{"compound": "reaction of HfCl₄ with CH₃CH₂OH to form Hf(CH₃CH₂O)Cl₃ and HCl in the gas phase", "method": "ωB97X-D3(BJ)", "Hf-Cl distance (reacting bond in the first reactant) [Å]": 2.31, "Hf-Cl Mayer bond order (reacting bond in the first reactant)": 1.17, "Hirshfeld charge on the Hf in the first reactant [e]": 0.66, "H-O distance (reacting bond in the second reactant) [Å]": 0.96, "H-O Mayer bond order (reacting bond in the second reactant)": 0.98}